{"compound": "α-cristobalite SiO2(101) with 4.9 single silanols per nm²", "system": "band of the O-H stretch of weakly hydrogen-bonded OH bonded to Si (one mode per cell) at the reacting site after the step O-H* + SiH3(NiPr2) → O-SiH3* + HNiPr2, 1.6 nm² cell", "method": "DFT-PBEsol", "remark": "such values missed their lab check in r2SCAN+rVV10; the product may have lower forms", "harmonic vibrational frequency [cm⁻¹]": 3588}
{"compound": "InGaZnO4", "space_group": "P2/m", "system": "Ag on Ga's site, Ga and Zn ordered in rows, charge -1, spin 1/2, about Cs symmetry, nucleus: O with 2 Zn at 1.91 Å, 1 Ga at 1.96 Å and 1 Ag at 2.23 Å, 2.23 Å from the atom with the most spin", "method": "hybrid DFT (HSE06)", "isotropic hyperfine parameter a for ¹⁷O [MHz]": -23.6, "¹⁷O dipolar hyperfine coupling T (A∥ = a_iso + 2T) [MHz]": -11.5, "¹⁷O quadrupole coupling constant [MHz]": 0.47, "η_EFG": 0.47, "N↑ − N↓ in the atom's Voronoi cell [electrons]": 0.063, "PAW-sphere s spin population of the atom [electrons]": 0.003}